First-principles data

Within transition-state theory on HSE06-D3(BJ)//r2SCAN+rVV10, the reaction SiH2Br2(g) → SiH2Br* + Br* (dissociative adsorption) at two bonded surface atoms (bare Ge and bare Ge) on H-terminated Ge(110) except at the reaction site (1.36 nm² cell) (remark: r2SCAN+rVV10 missed its lab check on barriers) is found to have a log10 of the number of barrier crossings per second per free site from the gas at 1 Torr, 300 °C of 2.9, a log10 of the number of barrier crossings per second per free site from the gas at 1 Torr, 400 °C of 2.5, a log10 of the number of barrier crossings per second per free site from the gas at 1 Torr, 500 °C of 2.3, a log10 k_ads→TS (k in s⁻¹) at 300 °C of 9.6, a log10 k_ads→TS (k in s⁻¹) at 400 °C of 10.0 and a log10 k_ads→TS (k in s⁻¹) at 500 °C of 10.2. Within transition-state theory on r2SCAN+rVV10, the reaction O-WCl4* + H2O2 → O-WCl3(OOH)* + HCl (co-reactant's ligand exchange; following O-H* + WCl5 → O-WCl4* + HCl; the grafted W is bonded to one O and one OH of the surface) on α-cristobalite SiO2(101) surface with a single-silanol density of 4.9 nm⁻² (1.63 nm² cell) (remark: this method missed its lab check on barriers; a lower path may exist; the saddle may be that of another motion) is found to have a log10 of the number of barrier crossings per second per free site from the gas at 1 Torr, 300 °C of 4.1, a log10 of the number of barrier crossings per second per free site from the gas at 1 Torr, 400 °C of 3.9, a log10 k_ads→TS (k in s⁻¹) at 100 °C of 0.0, a log10 k_ads→TS (k in s⁻¹) at 200 °C of 2.9, a log10 k_ads→TS (k in s⁻¹) at 300 °C of 4.8 and a log10 k_ads→TS (k in s⁻¹) at 400 °C of 6.2. Within transition-state theory on RPBE//r2SCAN+rVV10, the etch step (*N)2Si(OH)2 + H2O(g) → (*N)Si(OH)3 + *NH (H2O breaking the Si-N back bond; once the site has reacted with 1 H2O) on β-Si3N4(10-10) with 4.5 NH2 and 4.5 NH per nm² (1.32 nm² cell) (remark: r2SCAN+rVV10 missed its lab check on barriers; a lower path may exist) is found to have a decadic logarithm of the barrier-crossing frequency per vacant site in s⁻¹ from the gas at 1 Torr and 25 °C of -32.3, a decadic logarithm of the barrier-crossing frequency per vacant site in s⁻¹ from the gas at 1 Torr and 250 °C of -17.6, a decadic logarithm of the barrier-crossing frequency per vacant site in s⁻¹ from the gas at 1 Torr and 600 °C of -9.7, a log10 of the elementary-step rate constant in s⁻¹ from the adsorbed state at T = 25 °C of -25.5 and a log10 of the elementary-step rate constant in s⁻¹ from the adsorbed state at T = 250 °C of -9.5. Within transition-state theory on ωB97M-V//r2SCAN+rVV10, the ligand transfer F* + SiHCl(CH3)2 → H* + SiFCl(CH3)2, which hands H to a top Zr atom (originally bonded to 6 F) on β-ZrF4 (100) surface (1.54 nm² cell) (remark: r2SCAN+rVV10 missed its lab check on barriers; a lower path may exist; the products lie above the transition state) is found to have a common logarithm of the reaction frequency per free site in s⁻¹ at 150 °C, gas supplied at 1 Torr of -4.7, a common logarithm of the reaction frequency per free site in s⁻¹ at 250 °C, gas supplied at 1 Torr of -3.9, a common logarithm of the reaction frequency per free site in s⁻¹ at 350 °C, gas supplied at 1 Torr of -3.3, a log10 k_ads→TS (s⁻¹) at 150 °C, adsorbed state as reactant of 0.4, a log10 k_ads→TS (s⁻¹) at 250 °C, adsorbed state as reactant of 2.6 and a log10 k_ads→TS (s⁻¹) at 350 °C, adsorbed state as reactant of 4.0. The reaction AsH3(g) → AsH2* + H* (dissociative adsorption; AsH2 goes to the Al atom and H to the N atom) at two bonded surface atoms (bare Al and bare N) on clean AlN(11-20) (1.07 nm² cell) was studied in transition-state theory on HSE06-D3(BJ)//r2SCAN+rVV10 (remark: r2SCAN+rVV10 missed its lab check on barriers; a higher saddle may lie on the way), where its log10 of the number of barrier crossings per second per free site from the gas at 1 Torr and 1100 °C equals 3.0, its log10 of the number of barrier crossings per second per free site from the gas at 1 Torr and 1350 °C equals 3.1, its log10 of the number of barrier crossings per second per free site from the gas at 1 Torr and 1600 °C equals 3.2, its log10 surface reaction rate constant (s⁻¹, from the adsorbed state, 1100 °C) equals 9.5, its log10 surface reaction rate constant (s⁻¹, from the adsorbed state, 1350 °C) equals 10.1 and its log10 surface reaction rate constant (s⁻¹, from the adsorbed state, 1600 °C) equals 10.5. The etch step SOCl2(g) → Cl (on 1 Mg) + SOCl (on 2 Mg and 1 O), with the surface's Mg-O parted (SOCl2 breaking its S-Cl bond) on (100) face of MgO with no preadsorbed species (1.41 nm² cell) was studied in transition-state theory on r2SCAN+rVV10 (remark: not checked against measurements; a lower path may exist), where its decadic logarithm of the barrier-crossing frequency per vacant site in s⁻¹ from the gas at 1 Torr and 250 °C equals 0.5, its decadic logarithm of the barrier-crossing frequency per vacant site in s⁻¹ from the gas at 1 Torr and 600 °C equals 0.6, its log10 of the elementary-step rate constant in s⁻¹ from the adsorbed state at T = 25 °C equals 0.2, its log10 of the elementary-step rate constant in s⁻¹ from the adsorbed state at T = 250 °C equals 5.4 and its log10 of the elementary-step rate constant in s⁻¹ from the adsorbed state at T = 600 °C equals 8.1. Within transition-state theory on RPBE//r2SCAN+rVV10, the etch step (*Si)2(*SiCl)SiCl + HCl(g) → (*Si)2SiCl2 + *SiHCl (HCl breaking the Si-Si dimer bond; doped with As; As in place of a subsurface Si, two bonds from the site) on silicon (100) surface in the 2×1 reconstruction with one chlorine atom at each end of every dimer (1.18 nm² cell) (remark: r2SCAN+rVV10 missed its lab check on barriers; a lower path may exist; a state is metallic, and so sensitive to the k-mesh; for very heavy doping, and the dopant's effect is uncertain by about 0.1 eV) is found to have a decadic logarithm of the barrier-crossing frequency per vacant site in s⁻¹ from the gas at 1 Torr and 25 °C of -35.8, a decadic logarithm of the barrier-crossing frequency per vacant site in s⁻¹ from the gas at 1 Torr and 250 °C of -19.2 and a decadic logarithm of the barrier-crossing frequency per vacant site in s⁻¹ from the gas at 1 Torr and 600 °C of -10.3. The etch step *NH + HF(g) → F (on 1 Ga) + *NH-H (HF splitting its H-F bond) on GaN(10-10) with each topmost Ga capped by one OH and each topmost N by one H (0.99 nm² cell) was studied in transition-state theory on RPBE//r2SCAN+rVV10 (remark: not checked against measurements), where its decadic logarithm of the barrier-crossing frequency per vacant site in s⁻¹ from the gas at 1 Torr and 250 °C equals -12.7, its decadic logarithm of the barrier-crossing frequency per vacant site in s⁻¹ from the gas at 1 Torr and 600 °C equals -6.6, its log10 of the elementary-step rate constant in s⁻¹ from the adsorbed state at T = 25 °C equals -20.4, its log10 of the elementary-step rate constant in s⁻¹ from the adsorbed state at T = 250 °C equals -6.2 and its log10 of the elementary-step rate constant in s⁻¹ from the adsorbed state at T = 600 °C equals 1.3. The reaction Ga(CH3)3(g) → Ga(CH3)2* + CH3* (dissociative adsorption) at the two atoms of one dimer (bare As and bare As) on clean InAs(001) with the β2(2×4) reconstruction (the dimer is a top one, 2.96 nm² cell) was studied in transition-state theory on RPBE//r2SCAN+rVV10 (remark: r2SCAN+rVV10 missed its lab check on barriers), where its log10 of the number of barrier crossings per second per free site from the gas at 1 Torr, 400 °C equals -10.3, its log10 of the number of barrier crossings per second per free site from the gas at 1 Torr, 550 °C equals -8.2 and its log10 of the number of barrier crossings per second per free site from the gas at 1 Torr, 700 °C equals -6.8. Within transition-state theory on r2SCAN+rVV10, the ligand transfer F* + GeCl4 → Cl* + GeFCl3, which hands Cl to a top Zn atom (originally bonded to 5 F) on ZnF2(110) (1.65 nm² cell) (remark: this method missed its lab check on barriers; the products lie above the transition state) is found to have a common logarithm of the reaction frequency per free site in s⁻¹ at 150 °C, gas supplied at 1 Torr of 3.7, a common logarithm of the reaction frequency per free site in s⁻¹ at 250 °C, gas supplied at 1 Torr of 3.1, a common logarithm of the reaction frequency per free site in s⁻¹ at 350 °C, gas supplied at 1 Torr of 2.8, a log10 k_ads→TS (s⁻¹) at 150 °C, adsorbed state as reactant of 5.5, a log10 k_ads→TS (s⁻¹) at 250 °C, adsorbed state as reactant of 6.7 and a log10 k_ads→TS (s⁻¹) at 350 °C, adsorbed state as reactant of 7.6. Within transition-state theory on rev-vdW-DF2//r2SCAN+rVV10, the reaction O-H* + InMe3 → O-InMe2* + CH4 (first ligand exchange) on Si0.5Ge0.5(100), with OH on each dimer's Si and H on its Ge, on alternate sides of the row (1.22 nm² cell) (remark: r2SCAN+rVV10 missed its lab check on barriers; one random arrangement of the alloy) is found to have a log10 of the number of barrier crossings per second per free site from the gas at 1 Torr, 100 °C of 2.0, a log10 of the number of barrier crossings per second per free site from the gas at 1 Torr, 200 °C of 1.4, a log10 of the number of barrier crossings per second per free site from the gas at 1 Torr, 300 °C of 1.0, a log10 of the number of barrier crossings per second per free site from the gas at 1 Torr, 400 °C of 0.8, a log10 k_ads→TS (k in s⁻¹) at 100 °C of 5.0 and a log10 k_ads→TS (k in s⁻¹) at 200 °C of 6.6. The reaction SiH2Cl2(g) + H* → SiH2Cl* + HCl(g) (exchange with a surface group; the molecule's Si atom gives one of its own H atoms to the leaving group, and takes the surface's) at a surface Si atom on H-terminated 4H-SiC(11-20) (1.07 nm² cell) was studied in transition-state theory on HSE06-D3(BJ)//r2SCAN+rVV10 with a CCSD(T) cluster correction (remark: not checked against measurements; a lower path may exist), where its log10 of the number of barrier crossings per second per free site from the gas at 1 Torr and 1100 °C equals -5.9, its log10 of the number of barrier crossings per second per free site from the gas at 1 Torr and 1350 °C equals -4.4, its log10 of the number of barrier crossings per second per free site from the gas at 1 Torr and 1600 °C equals -3.2 and its log10 surface reaction rate constant (s⁻¹, from the adsorbed state, 1100 °C) equals 3.1.